DFT results

PET-OMAD-S (machine-learned potential) gives Al6P3AsSb2 (P3m1) a bulk modulus K of 67 GPa.
PBEsol gives Zr2TiPd3Zn6 (Imm2) a bulk modulus K of 141 GPa.
PBEsol predicts that SrBi2ZrO6 (R3) has a bulk modulus K of 88 GPa.
PBEsol gives Mo2CuAl9 (P312) a bulk modulus K of 129 GPa.
HSE06+D3(BJ) predicts that InGaSe2I2 (Cm) has a bulk modulus K of 19 GPa.
vdW-DF gives LiYAuIn (F-43m) a bulk modulus K of 74 GPa.
PET-MAD-S 1.6 (machine-learned potential) gives Cd6SSeTe4 (P3m1) a bulk modulus K of 41 GPa.
PET-OMAD-S (machine-learned potential) predicts that wurtzite BeTe has a bulk modulus K of 59 GPa. In experiments on BeTe (F-43m), the bulk modulus is 66.8 GPa.
rVV10 gives SnW4S3Se7 (P3m1) a bulk modulus K of 44 GPa.
vdW-DF-cx predicts that Rb2CaCl4 (I4/mmm) has a bulk modulus K of 24 GPa.
PBEsol predicts that MgPb2Sn2Te5 (Imm2) has a bulk modulus K of 46 GPa.
HSE06 predicts that Y2SiAlC (P4/mmm) has a bulk modulus K of 101 GPa.